Calculated properties

Within rMS-RPBEl, ordered In0.2Al0.8As0.4Sb0.6 (Cm) (remark: doubtful: it includes the strain energy of another functional's geometry) is found to have an enthalpy of formation of -0.3 eV atom⁻¹.
Co4BC (Fdd2) was studied in DFT (PBEsol) (remark: doubtful: the cell's symmetry or starting geometry may have kept it from a lower structure), where its enthalpy of formation equals 0.0 eV atom⁻¹.
Sr3SeTeS (C2/m) was studied in PET-OMAD-S (machine-learned potential), where its enthalpy of formation equals -2.0 eV atom⁻¹.
Within MS2, Ta2WB6 (R-3m) is found to have an enthalpy of formation of -0.4 eV atom⁻¹.
Fe4P2O11 (P-1) was studied in DFT (PBEsol) (remark: not the ground state), where its enthalpy of formation equals -1.6 eV atom⁻¹.
Within r2SCAN meta-GGA, BaAlInPo4 (I222) is found to have an enthalpy of formation of -0.8 eV atom⁻¹.
Within DFT-LDA, Ca5MgTe4S2 (C2/m) (remark: doubtful: it includes the strain energy of another functional's geometry) is found to have an enthalpy of formation of -1.7 eV atom⁻¹.
Ca2Ag2BiSb (Pmc2_1) was studied in HSE06 hybrid DFT, where its enthalpy of formation equals -0.7 eV atom⁻¹.
CsRb3Ba4As2Sb2 (I4mm) was studied in PET-OMat-S (machine-learned potential), where its enthalpy of formation equals -0.7 eV atom⁻¹.
KHSe3 (P-1) was studied in DFT-LDA (remark: doubtful: it includes the strain energy of another functional's geometry), where its enthalpy of formation equals -0.4 eV atom⁻¹.
In experiments on ScCl3 (R-3), the formation enthalpy is -220.8 kcal/mol (298 K). Within LAK, ScCl3 (scandium chloride) (R-3) (remark: doubtful: it includes the strain energy of another functional's geometry) is found to have an enthalpy of formation of -2.5 eV atom⁻¹.
Within r2SCAN meta-GGA, IrCu3Al6 (P3m1) is found to have an enthalpy of formation of -0.4 eV atom⁻¹.